Simulation summary

Calculations on tetragonal AlLaMgY [P4<sub>2</sub>/mmc, no. 131] with HSE03 (remark: doubtful: it includes the strain energy of another functional's geometry) yield an energy relative to the F-43m order of 20.43 meV/atom.